Calculated properties

According to DFT-HSE06, ordered CaHf$_{1.5}$Zr$_{0.5}$Ir$_2$ in C222 (remark: doubtful: it includes the strain energy of another functional's geometry) has a ΔH$_f$ of -0.85 eV atom⁻¹.
At the WC level, Nb1 Pd1 Ta1(100) in P4/nmm (film 4.9 angstroms in thickness) shows a density of states within about 0.2 eV of the Fermi energy of 1.071 states/eV per atom.
At the SCAN+rVV10 level, CaZn7O8 in P3m1 shows a computed largest eigenvalue gap in the neighborhood of the Fermi level of 1.414 eV and a computed occupied-unoccupied gap of 1.414 eV.
At the PET-OMAD-S (machine-learned potential) level, the (100) surface of NaCd2InS4 in I-42m (12.1 Å film) shows a specific surface energy of 0.56 J/m^2.